DFT results

Formula & Case & Theory & Remark & Result \\
\hline
polar orthorhombic (Pca21) ZrO2 with Al on 6.25% of the cation sites and compensating vacancies on 1.56% of the O sites & stress-free, one quasi-random Zr30Al2O63 cell, single domain, axis 1 the long one and 3 along the polarization as counted from fluorite & GGA-PBEsol & not checked against measurements; functionals disagree widely & piezoelectric strain coefficient d$_{33}$ -2.8 pm/V; thin-film piezoelectric coefficient d33,f along c, substrate-clamped -5.15 pm/V \\
In-Y co-doped wurtzite AlN with 4.17% In and 4.17% Y on the cation sites & cell and ions relaxed to zero stress, one Al$_{44}$In$_{2}$Y$_{2}$N$_{48}$ SQS cell, single ferroelectric domain & r²SCAN & the same calculation in r2SCAN+rVV10 missed its lab check & piezoelectric strain coefficient d$_{33}$ 5.9 pm/V; piezoelectric strain coefficient d$_{31}$ -2.4 pm/V; piezoelectric strain coefficient d$_{15}$ -3.0 pm/V; thin-film piezoelectric coefficient d33,f along c, substrate-clamped 4.33 pm/V \\
wurtzite AlN containing 33.3 at.% antimony relative to total cations & cell and ions relaxed to zero stress, one Al$_{32}$Sb$_{16}$N$_{48}$ SQS cell, single ferroelectric domain & r2SCAN+rVV10 & this method missed its lab check; the gap is narrow, which makes responses unsure; functionals disagree widely & piezoelectric strain coefficient d$_{33}$ 3.6 pm/V; thin-film piezoelectric coefficient d33,f along c, substrate-clamped 3.37 pm/V \\
Sc-substituted wurtzite AlN (50% of all cation sites) with substitution limited to every second c-plane cation layer & unstrained single-domain Al$_{24}$Sc$_{24}$N$_{48}$ supercell & DFT-LDA & functionals disagree widely & piezoelectric strain coefficient d$_{33}$ 40.6 pm/V; thin-film piezoelectric coefficient d33,f along c, substrate-clamped 14.29 pm/V \\
polar orthorhombic (Pca21) ZrO2 with Y on 9.38% of the cation sites and V on 9.38% of the cation sites & stress-free, one quasi-random Zr26Y3V3O64 cell, single domain, axis 1 the long one and 3 along the polarization as counted from fluorite & DFT-LDA & not checked against measurements; uncertain, as one strain is very soft; functionals disagree widely & piezoelectric strain coefficient d$_{33}$ -2.1 pm/V \\
wurtzite AlN with Zn on 25% of the cation sites and Ti on 25% of the cation sites & stress-free, one quasi-random Al24Zn12Ti12N48 cell, single domain & DFT-LDA & the same calculation in r2SCAN+rVV10 missed its lab check & piezoelectric strain coefficient d$_{33}$ 11.9 pm/V; piezoelectric strain coefficient d$_{31}$ -4.7 pm/V; piezoelectric strain coefficient d$_{15}$ -3.0 pm/V; thin-film piezoelectric coefficient d33,f along c, substrate-clamped 6.92 pm/V \\
polar orthorhombic ZrO$_{2}$ (space group 29) with cation-site Lu at 18.8% and compensating O vacancies on 4.69% of the O sublattice & stress-free, one Zr$_{26}$Lu$_{6}$O$_{61}$ SQS, monodomain, 1 = long axis, 3 = polarization direction with fluorite as the nonpolar reference & HSE & not checked against measurements; the polar phase is strongly distorted; functionals disagree widely & piezoelectric strain coefficient d$_{33}$ 1.9 pm/V; thin-film piezoelectric coefficient d33,f along c, substrate-clamped 1.03 pm/V \\
wurtzite Zn$_{0.67}$Mg$_{0.33}$O containing 8.33 at.% beryllium relative to total cations & cell and ions relaxed to zero stress, one Zn$_{28}$Mg$_{16}$Be$_{4}$O$_{48}$ SQS cell, single ferroelectric domain & HSE & the same calculation in r2SCAN+rVV10 missed its lab check & piezoelectric strain coefficient d$_{33}$ 12.0 pm/V; piezoelectric strain coefficient d$_{31}$ -5.4 pm/V; piezoelectric strain coefficient d$_{15}$ -7.4 pm/V; thin-film piezoelectric coefficient d33,f along c, substrate-clamped 6.61 pm/V \\
wurtzite Ga$_{0.75}$Sc$_{0.25}$N containing 8.33 at.% boron relative to total cations & cell and ions relaxed to zero stress, one Ga$_{32}$Sc$_{12}$B$_{4}$N$_{48}$ SQS cell, single ferroelectric domain & r2SCAN+rVV10 & this method missed its lab check & piezoelectric strain coefficient d$_{33}$ 8.9 pm/V; piezoelectric strain coefficient d$_{31}$ -3.6 pm/V; piezoelectric strain coefficient d$_{15}$ -3.4 pm/V; thin-film piezoelectric coefficient d33,f along c, substrate-clamped 5.84 pm/V \\
Zn-Nb co-doped wurtzite GaN with 16.7% Zn and 8.33% Nb on the cation sites & cell and ions relaxed to zero stress, one Ga$_{36}$Zn$_{8}$Nb$_{4}$N$_{48}$ SQS cell, single ferroelectric domain & GGA-PBEsol & the same calculation in r2SCAN+rVV10 missed its lab check & piezoelectric strain coefficient d$_{33}$ 3.9 pm/V; piezoelectric strain coefficient d$_{31}$ -1.7 pm/V; piezoelectric strain coefficient d$_{15}$ -3.0 pm/V; thin-film piezoelectric coefficient d33,f along c, substrate-clamped 2.78 pm/V \\
polar orthorhombic Hf$_{0.5}$Zr$_{0.5}$O$_{2}$ (space group 29) with cation-site Pb at 3.12% and compensating O vacancies on 1.56% of the O sublattice & stress-free, one Zr$_{16}$Hf$_{15}$PbO$_{63}$ SQS, monodomain, 1 = long axis, 3 = polarization direction with fluorite as the nonpolar reference & r²SCAN & not checked against measurements & piezoelectric strain coefficient d$_{33}$ -1.5 pm/V; piezoelectric strain coefficient d$_{31}$ -3.9 pm/V; piezoelectric strain coefficient d$_{32}$ -2.9 pm/V; piezoelectric strain coefficient d$_{15}$ -3.7 pm/V; piezoelectric strain coefficient d$_{24}$ 7.6 pm/V; thin-film piezoelectric coefficient d33,f along c, substrate-clamped -3.44 pm/V \\
Sn-doped, O-deficient polar orthorhombic Pca2_1 ZrO$_{2}$ with Sn on 6.25% of cation sites and uncompensated vacancies on 1.56% of O sites & stress-free, one Zr$_{30}$Sn$_{2}$O$_{63}$ SQS, monodomain, 1 = long axis, 3 = polarization direction with fluorite as the nonpolar reference & DFT-LDA & not checked against measurements & piezoelectric strain coefficient d$_{33}$ -3.2 pm/V; piezoelectric strain coefficient d$_{31}$ -1.5 pm/V; piezoelectric strain coefficient d$_{32}$ -3.5 pm/V; piezoelectric strain coefficient d$_{15}$ -2.8 pm/V; piezoelectric strain coefficient d$_{24}$ 8.9 pm/V; thin-film piezoelectric coefficient d33,f along c, substrate-clamped -4.92 pm/V \\
polar orthorhombic Hf$_{0.5}$Zr$_{0.5}$O$_{2}$ (space group 29) with cation-site Sb at 6.25% and compensating O vacancies on 1.56% of the O sublattice & stress-free, one Hf$_{15}$Zr$_{15}$Sb$_{2}$O$_{63}$ SQS, monodomain, 1 = long axis, 3 = polarization direction with fluorite as the nonpolar reference & DFT-LDA & not checked against measurements & piezoelectric strain coefficient d$_{33}$ -2.7 pm/V; piezoelectric strain coefficient d$_{31}$ -1.3 pm/V; piezoelectric strain coefficient d$_{32}$ -2.5 pm/V; piezoelectric strain coefficient d$_{15}$ -2.3 pm/V; piezoelectric strain coefficient d$_{24}$ 8.2 pm/V; thin-film piezoelectric coefficient d33,f along c, substrate-clamped -4.04 pm/V \\
Be-Sn co-doped wurtzite GaN with 16.7% Be and 16.7% Sn on the cation sites & cell and ions relaxed to zero stress, one Ga$_{32}$Be$_{8}$Sn$_{8}$N$_{48}$ SQS cell, single ferroelectric domain & r²SCAN & the same calculation in r2SCAN+rVV10 missed its lab check & piezoelectric strain coefficient d$_{33}$ 3.1 pm/V; piezoelectric strain coefficient d$_{31}$ -1.5 pm/V; piezoelectric strain coefficient d$_{15}$ -2.6 pm/V; thin-film piezoelectric coefficient d33,f along c, substrate-clamped 2.26 pm/V \\
polar orthorhombic (Pca21) ZrO2 with Y on 12.5% of the cation sites, Ce on 6.25% of the cation sites and compensating vacancies on 3.12% of the O sites & stress-free, one quasi-random Zr26Y4Ce2O62 cell, single domain, axis 1 the long one and 3 along the polarization as counted from fluorite & r2SCAN+rVV10 & not checked against measurements; the polar phase is strongly distorted & piezoelectric strain coefficient d$_{33}$ -0.8 pm/V; piezoelectric strain coefficient d$_{31}$ 3.1 pm/V; piezoelectric strain coefficient d$_{32}$ -2.3 pm/V; piezoelectric strain coefficient d$_{15}$ 1.4 pm/V; piezoelectric strain coefficient d$_{24}$ 15.3 pm/V; thin-film piezoelectric coefficient d33,f along c, substrate-clamped -0.81 pm/V \\
polar o-ZrO$_{2}$ co-doped on the cation sublattice with Y (12.5%) and W (6.25%) & stress-free, one Zr$_{26}$Y$_{4}$W$_{2}$O$_{64}$ SQS, monodomain, 1 = long axis, 3 = polarization direction with fluorite as the nonpolar reference & r²SCAN & not checked against measurements & piezoelectric strain coefficient d$_{33}$ -2.6 pm/V; piezoelectric strain coefficient d$_{31}$ -6.6 pm/V; piezoelectric strain coefficient d$_{32}$ -2.7 pm/V; piezoelectric strain coefficient d$_{15}$ -5.8 pm/V; piezoelectric strain coefficient d$_{24}$ 7.8 pm/V; thin-film piezoelectric coefficient d33,f along c, substrate-clamped -5.11 pm/V \\
wurtzite GaN containing 8.33 at.% gadolinium relative to total cations & cell and ions relaxed to zero stress, one Ga$_{44}$Gd$_{4}$N$_{48}$ SQS cell, single ferroelectric domain & DFT-LDA & the same calculation in r2SCAN+rVV10 missed its lab check & piezoelectric strain coefficient d$_{33}$ 4.8 pm/V; piezoelectric strain coefficient d$_{31}$ -2.3 pm/V; piezoelectric strain coefficient d$_{15}$ -3.9 pm/V; thin-film piezoelectric coefficient d33,f along c, substrate-clamped 3.24 pm/V \\
Mg-Ti co-doped wurtzite AlN with 12.5% Mg and 12.5% Ti on the cation sites & cell and ions relaxed to zero stress, one Al$_{36}$Mg$_{6}$Ti$_{6}$N$_{48}$ SQS cell, single ferroelectric domain & r²SCAN & the same calculation in r2SCAN+rVV10 missed its lab check & piezoelectric strain coefficient d$_{33}$ 9.8 pm/V; piezoelectric strain coefficient d$_{31}$ -3.6 pm/V; piezoelectric strain coefficient d$_{15}$ -2.1 pm/V; thin-film piezoelectric coefficient d33,f along c, substrate-clamped 6.82 pm/V \\
polar o-HfO$_{2}$ co-doped on the cation sublattice with Sc (12.5%) and Nb (12.5%) & stress-free, one Hf$_{24}$Sc$_{4}$Nb$_{4}$O$_{64}$ SQS, monodomain, 1 = long axis, 3 = polarization direction with fluorite as the nonpolar reference & HSE & not checked against measurements & piezoelectric strain coefficient d$_{33}$ -1.6 pm/V; piezoelectric strain coefficient d$_{31}$ -7.2 pm/V; piezoelectric strain coefficient d$_{32}$ -1.8 pm/V; piezoelectric strain coefficient d$_{15}$ -5.8 pm/V; piezoelectric strain coefficient d$_{24}$ 6.2 pm/V; thin-film piezoelectric coefficient d33,f along c, substrate-clamped -3.63 pm/V \\
wurtzite ZnO with Mg on 50% of the cation sites & stress-free, one quasi-random Zn24Mg24O48 cell, single domain & HSE & the same calculation in r2SCAN+rVV10 missed its lab check & piezoelectric strain coefficient d$_{33}$ 14.3 pm/V; piezoelectric strain coefficient d$_{31}$ -6.3 pm/V; piezoelectric strain coefficient d$_{15}$ -8.4 pm/V; thin-film piezoelectric coefficient d33,f along c, substrate-clamped 7.64 pm/V \\
wurtzite GaN with Be on 6.25% of the cation sites and compensating vacancies on 2.08% of the N sites & stress-free, one quasi-random Ga45Be3N47 cell, single domain & GGA-PBEsol & the same calculation in r2SCAN+rVV10 missed its lab check & piezoelectric strain coefficient d$_{33}$ 2.8 pm/V; piezoelectric strain coefficient d$_{31}$ -1.4 pm/V; piezoelectric strain coefficient d$_{15}$ -3.2 pm/V; thin-film piezoelectric coefficient d33,f along c, substrate-clamped 2.10 pm/V \\
Mg-Si co-doped wurtzite Al$_{0.75}$Sc$_{0.25}$N with 4.17% Mg and 4.17% Si on the cation sites & cell and ions relaxed to zero stress, one Al$_{32}$Sc$_{12}$Si$_{2}$Mg$_{2}$N$_{48}$ SQS cell, single ferroelectric domain & r²SCAN & the same calculation in r2SCAN+rVV10 missed its lab check & piezoelectric strain coefficient d$_{33}$ 14.2 pm/V; piezoelectric strain coefficient d$_{31}$ -5.2 pm/V; piezoelectric strain coefficient d$_{15}$ -2.6 pm/V; thin-film piezoelectric coefficient d33,f along c, substrate-clamped 8.86 pm/V \\
Mg-Si co-doped wurtzite GaN with 4.17% Mg and 4.17% Si on the cation sites & cell and ions relaxed to zero stress, one Ga$_{44}$Mg$_{2}$Si$_{2}$N$_{48}$ SQS cell, single ferroelectric domain & HSE & the same calculation in r2SCAN+rVV10 missed its lab check & piezoelectric strain coefficient d$_{33}$ 2.7 pm/V; piezoelectric strain coefficient d$_{31}$ -1.4 pm/V; piezoelectric strain coefficient d$_{15}$ -3.0 pm/V; thin-film piezoelectric coefficient d33,f along c, substrate-clamped 2.02 pm/V \\
wurtzite GaN with B on 12.5% of the cation sites & stress-free, one quasi-random Ga42B6N48 cell, single domain & r2SCAN+rVV10 & this method missed its lab check; functionals disagree widely & piezoelectric strain coefficient d$_{33}$ 1.1 pm/V; thin-film piezoelectric coefficient d33,f along c, substrate-clamped 0.69 pm/V \\